First-principles data

When the reaction O-H* + MoO2Cl2 → O-MoO2Cl* + HCl at a full inhibitor layer of butyltrihydroxysilane (bound by Si(nBu)(OH)3 + H* → SiC4H11O2* + H2O; 2.8 per nm²) on amorphous SiO2 with 4.1 OH per nm² (1.45 nm² cell) is calculated with r2SCAN+rVV10 (remark: an unconfirmed saddle; one patch of a glass that a learned potential made; the slab has a lower form), the reacting H···Cl separation at the transition state is 1.44 Å, the reacting Mo···O separation at the transition state is 2.10 Å, the reacting O···H separation at the transition state is 1.36 Å and the reacting Mo···Cl separation at the transition state is 2.84 Å.
When the reaction O-H* + MoO2Cl2 → O-MoO2Cl* + HCl at a full inhibitor layer of hexanethiol (bound by HexSH + OH* → C6H13S* + H2O; 4.5 per nm²) on a-Al2O3 with an OH site density of 7.2 sites/nm² (1.11 nm² cell) is calculated with r2SCAN+rVV10 (remark: one patch of a glass that a learned potential made; the slab has a lower form), the reacting H···Cl separation at the transition state is 1.40 Å, the reacting Mo···O separation at the transition state is 2.19 Å, the reacting O···H separation at the transition state is 1.53 Å and the reacting Mo···Cl separation at the transition state is 2.68 Å.